Computed values

crystal & space group & case & method & remark & result \\
\hline
nickel disilicide (NiSi₂) & Fm-3m & silicon atoms randomly occupying nickel lattice sites, 5.8 per 100 lattice sites, or 17% of the Ni sites, atoms at rest, averaged over directions & LDA + Kubo-Greenwood on PBEsol geometries & not checked against measurements; a cell changed shape, which a film might not allow & residual resistivity 70.8 μΩ cm; residual resistivity per defect concentration 12 μΩ cm per % of sites \\
Ru2Si & Pnma & randomly placed Si atoms on Ru sites, 6.2 per 100 lattice sites, or 9% of the Ru sites, atoms at rest, averaged over directions & r2SCAN + Kubo-Greenwood on PBEsol geometries & not checked against measurements & residual resistivity 189 μΩ cm; residual resistivity per defect concentration 30 μΩ cm per % of sites \\
zirconium(III) nitride (ZrN) & Fm-3m & random distribution of nitrogen vacancies, 5.8 per 100 lattice sites, or 12% of the N sites, atoms at rest, averaged over directions & PBEsol + Kubo-Greenwood & not checked against measurements & residual resistivity 68.1 μΩ cm; residual resistivity per defect concentration 12 μΩ cm per % of sites \\
titanium disilicide (TiSi₂) & Fddd & titanium atoms randomly occupying silicon lattice sites, 6.2 per 100 lattice sites, or 9% of the Si sites, atoms at rest, averaged over directions & LDA + Kubo-Greenwood on PBEsol geometries & not checked against measurements & residual resistivity 130 μΩ cm; residual resistivity per defect concentration 21 μΩ cm per % of sites \\
Al₂Lu & Fd-3m & antisite mixing between the sublattices, long-range order parameter 0.01, where 1 is ordered and 0 random, atoms at rest, averaged over directions & PBEsol + Kubo-Greenwood & not checked against measurements; the lattice partly rebuilt itself on relaxing; a cell changed shape, which a film might not allow & residual resistivity 122 μΩ cm \\
CuAl & C2/m & random distribution of aluminum vacancies, 6.0 per 100 lattice sites, or 12% of the Al sites, atoms at rest, averaged over directions & r2SCAN + Kubo-Greenwood on PBEsol geometries & not checked against measurements & residual resistivity 42.7 μΩ cm; residual resistivity per defect concentration 7.1 μΩ cm per % of sites \\
WC & P-6m2 & randomly placed Si atoms on W sites, 2.9 per 100 lattice sites, or 6% of the W sites, atoms at rest, averaged over directions & r2SCAN + Kubo-Greenwood on PBEsol geometries & not checked against measurements & residual resistivity 244 μΩ cm; residual resistivity per defect concentration 83 μΩ cm per % of sites \\
Al₃Li & Pm-3m & random distribution of aluminum vacancies, 5.8 per 100 lattice sites, or 8% of the Al sites, atoms at rest, averaged over directions & r2SCAN + Kubo-Greenwood on PBEsol geometries & not checked against measurements & residual resistivity 28.1 μΩ cm; residual resistivity per defect concentration 4.9 μΩ cm per % of sites \\
molybdenum (Mo) & Im-3m & randomly located nitrogen interstitial defects (N_i), 3.0 per 100 lattice sites, atoms at rest, averaged over directions & PBEsol + Kubo-Greenwood & not checked against measurements & residual resistivity 19.3 μΩ cm; residual resistivity per defect concentration 6.4 μΩ cm per % of sites \\
titanium (Ti) & P6₃/mmc & randomly located carbon interstitial defects (C_i), 12.0 per 100 lattice sites, atoms at rest, averaged over directions & PBEsol + Kubo-Greenwood & not checked against measurements & residual resistivity 135 μΩ cm; residual resistivity per defect concentration 11 μΩ cm per % of sites \\
zirconium trialuminide (Al₃Zr) & I4/mmm & aluminum atoms randomly occupying zirconium lattice sites, D023 structure, 12.0 per 100 lattice sites, or 48% of the Zr sites, atoms at rest, averaged over directions & PBEsol + Kubo-Greenwood & not checked against measurements & residual resistivity 75.9 μΩ cm; residual resistivity per defect concentration 6.3 μΩ cm per % of sites \\
Al₂Ti & Cmmm & random distribution of titanium vacancies, 6.2 per 100 lattice sites, or 19% of the Ti sites, atoms at rest, averaged over directions & r2SCAN + Kubo-Greenwood on PBEsol geometries & not checked against measurements & residual resistivity 136 μΩ cm; residual resistivity per defect concentration 22 μΩ cm per % of sites \\
HfAl & Cmcm & randomly placed Hf atoms on Al sites, 6.2 per 100 lattice sites, or 12% of the Al sites, atoms at rest, averaged over directions & PBEsol + Kubo-Greenwood & not checked against measurements & residual resistivity 118 μΩ cm; residual resistivity per defect concentration 19 μΩ cm per % of sites \\
Al3Ti & I4/mmm & randomly placed Ti atoms on Al sites, D022 structure, 12.0 per 100 lattice sites, or 16% of the Al sites, atoms at rest, averaged over directions & r2SCAN + Kubo-Greenwood on PBEsol geometries & not checked against measurements & residual resistivity 177 μΩ cm; residual resistivity per defect concentration 15 μΩ cm per % of sites \\
WSi2 & I4/mmm & randomly placed C atoms on Si sites, 5.8 per 100 lattice sites, or 9% of the Si sites, atoms at rest, averaged over directions & r2SCAN + Kubo-Greenwood on PBEsol geometries & not checked against measurements; over 15% unsure, as the sampled cells differ; the extrapolation to zero broadening is over 20% unsure; the cells have too few levels near the Fermi level for a sure extrapolation; the host has few or slow carriers, so it may be off severalfold; many defects may have changed form on relaxing; some light atoms bonded to each other & residual resistivity 75.9 μΩ cm; residual resistivity per defect concentration 13 μΩ cm per % of sites \\
cobalt monoaluminide (CoAl) & Pm-3m & random distribution of cobalt vacancies, 2.8 per 100 lattice sites, or 6% of the Co sites, atoms at rest, averaged over directions & PBEsol + Kubo-Greenwood & not checked against measurements; the extrapolation to zero broadening is over 20% unsure & residual resistivity 41.1 μΩ cm; residual resistivity per defect concentration 15 μΩ cm per % of sites \\
dinickel silicide (Ni₂Si) & Pnma & randomly located oxygen interstitial defects (O_i), 6.2 per 100 lattice sites, atoms at rest, averaged over directions & PBEsol + Kubo-Greenwood & not checked against measurements & residual resistivity 127 μΩ cm; residual resistivity per defect concentration 20 μΩ cm per % of sites \\
CuAl2 & I4/mcm & randomly placed interstitial H atoms, 6.2 per 100 lattice sites, atoms at rest, averaged over directions & r2SCAN + Kubo-Greenwood on PBEsol geometries & not checked against measurements & residual resistivity 13.0 μΩ cm; residual resistivity per defect concentration 2.1 μΩ cm per % of sites \\
titanium(IV) carbide (TiC) & Fm-3m & oxygen atoms randomly occupying carbon lattice sites, 12.0 per 100 lattice sites, or 24% of the C sites, atoms at rest, averaged over directions & LDA + Kubo-Greenwood on PBEsol geometries & not checked against measurements; may be somewhat high, as the method gives the perfect crystal a resistivity too & residual resistivity 57.6 μΩ cm; residual resistivity per defect concentration 4.8 μΩ cm per % of sites \\
CoSi2 & Fm-3m & randomly placed Si atoms on Co sites, 12.1 per 100 lattice sites, or 36% of the Co sites, atoms at rest, averaged over directions & r2SCAN + Kubo-Greenwood on PBEsol geometries & not checked against measurements; a cell changed shape, which a film might not allow & residual resistivity 144 μΩ cm; residual resistivity per defect concentration 12 μΩ cm per % of sites \\
ruthenium monoaluminide (RuAl) & Pm-3m & random distribution of aluminum vacancies, 11.8 per 100 lattice sites, or 24% of the Al sites, atoms at rest, averaged over directions & LDA + Kubo-Greenwood on PBEsol geometries & not checked against measurements; run without spin, though such a defect may be magnetic & residual resistivity 74.7 μΩ cm; residual resistivity per defect concentration 6.3 μΩ cm per % of sites \\
iridium monosilicide (IrSi) & Pnma & antisite mixing between the sublattices, long-range order parameter 0.90, where 1 is ordered and 0 random, atoms at rest, averaged over directions & PBEsol + Kubo-Greenwood & not checked against measurements; part may come from the host's own distortion; a cell changed shape, which a film might not allow & residual resistivity 233 μΩ cm \\
Al₂Ca & Fd-3m & aluminum atoms randomly occupying calcium lattice sites, 5.9 per 100 lattice sites, or 18% of the Ca sites, atoms at rest, averaged over directions & LDA + Kubo-Greenwood on PBEsol geometries & not checked against measurements & residual resistivity 32.7 μΩ cm; residual resistivity per defect concentration 5.6 μΩ cm per % of sites \\
moly disilicide (MoSi₂) & I4/mmm & molybdenum atoms randomly occupying silicon lattice sites, 12.2 per 100 lattice sites, or 18% of the Si sites, atoms at rest, averaged over directions & r2SCAN + Kubo-Greenwood on PBEsol geometries & not checked against measurements; the true value may be far higher, owing to localization; the host has few or slow carriers, so it may be off severalfold; run without spin, though such a defect may be magnetic; a cell changed shape, which a film might not allow & residual resistivity 345 μΩ cm; residual resistivity per defect concentration 28 μΩ cm per % of sites \\
AuAl & P2₁/m & antisite mixing between the sublattices, long-range order parameter 0.76, where 1 is ordered and 0 random, atoms at rest, averaged over directions & r2SCAN + Kubo-Greenwood on PBEsol geometries & not checked against measurements; the perfect host distorts too; a cell changed shape, which a film might not allow & residual resistivity 59.3 μΩ cm \\
rhodium aluminide (RhAl) & Pm-3m & random distribution of rhodium vacancies, 2.8 per 100 lattice sites, or 6% of the Rh sites, atoms at rest, averaged over directions & LDA + Kubo-Greenwood on PBEsol geometries & not checked against measurements; the extrapolation to zero broadening is over 20% unsure & residual resistivity 35.9 μΩ cm; residual resistivity per defect concentration 13 μΩ cm per % of sites \\
elemental ruthenium (Ru) & P6₃/mmc & randomly located oxygen interstitial defects (O_i), 12.0 per 100 lattice sites, atoms at rest, averaged over directions & PBEsol + Kubo-Greenwood & not checked against measurements & residual resistivity 77.0 μΩ cm; residual resistivity per defect concentration 6.4 μΩ cm per % of sites \\
Al₂Sc & Fd-3m & random distribution of scandium vacancies, 5.9 per 100 lattice sites, or 18% of the Sc sites, atoms at rest, averaged over directions & LDA + Kubo-Greenwood on PBEsol geometries & not checked against measurements & residual resistivity 94.7 μΩ cm; residual resistivity per defect concentration 16 μΩ cm per % of sites \\
amorphous Cu₂₀Al₈₀ (a-Cu₂₀Al₈₀) & - & melt-quenched, atoms at rest & LDA + Kubo-Greenwood on PBEsol geometries & the same calculation in r2SCAN missed its lab check on glasses; a learned potential made the glass & residual resistivity 24.6 μΩ cm \\
VSi2 & P6222 & randomly placed Si vacancies, 3.2 per 100 lattice sites, or 5% of the Si sites, atoms at rest, averaged over directions & r2SCAN + Kubo-Greenwood on PBEsol geometries & not checked against measurements; the host has few or slow carriers, so it may be off severalfold & residual resistivity 129 μΩ cm; residual resistivity per defect concentration 41 μΩ cm per % of sites \\
Al3Ni & Pnma & antisite disorder, long-range order parameter 0.00, where 1 is ordered and 0 random, atoms at rest, averaged over directions & PBEsol + Kubo-Greenwood & not checked against measurements; the lattice partly rebuilt itself on relaxing; a cell changed shape, which a film might not allow & residual resistivity 79.0 μΩ cm \\
ZrSi2 & Cmcm & randomly placed Zr atoms on Si sites, 2.9 per 100 lattice sites, or 4% of the Si sites, atoms at rest, averaged over directions & PBEsol + Kubo-Greenwood & not checked against measurements; many defects may have changed form on relaxing & residual resistivity 144 μΩ cm; residual resistivity per defect concentration 49 μΩ cm per % of sites \\